Formula  Symmetry  System  Functional  Remark  Result
free-standing (110) film of 10 cation layers cut from zinc blende (F-43m) ZnO  -  Miller indices referred to a 4.5 × 4.5 × 4.5 Å cell, 2×2 surface cell, 3 HF adsorbed per 58 Å² cell on each surface  r2SCAN on r2SCAN+rVV10 geometries  not checked against measurements  surface energy (mean of both faces, relative to the crystal and free HF at 0 K) -0.27 J/m²; energy relative to the bulk wurtzite (P63mc) phase and free HF at 0 K -32.4 meV per cation; energy of the crystal that it was cut from relative to the bulk wurtzite (P63mc) phase 17.6 meV per cation; energy change from the bare film (per HF taken up, negative if favorable) -1.737 eV
reaction C2* → 2 C* on Al-terminated D023-ZrAl3(110)  -  -  RPBE//rev-vdW-DF2  not checked against measurements  reaction energy (each species adsorbed separately) 0.49 eV
gaseous MnCp(CO)2(NCMe)⁻  -  doublet, in loosely held pieces, anion of: (acetonitrile)dicarbonyl(cyclopentadienyl)manganese  ωB97X-D3(BJ)  -  zero-point energy 3.998 eV
beta-gallium oxide  No. 12  Li-Be pair (Li_Ga–Be_Ga), most stable configuration of each charge state  DD-r2SCAN  its two charges lie on unlike sites or axes; not checked against measurements  transition level above valence band (0/-1) 1.98 eV; pressure coefficient of the transition level's height above the valence band (0/-1) 7 meV/GPa; pressure coefficient of the transition level's depth below the conduction band (0/-1) 38 meV/GPa